Formula	Space group	Functional	Long-wavelength index of refraction	Optical dielectric constant	589 nm refractive index	Δn(λ → ∞)	589 nm birefringence	V_d
BeNa2S2	Ibam	r²SCAN shifted to the HSE06 gap	1.99	3.94	2.04	0.056	0.061	24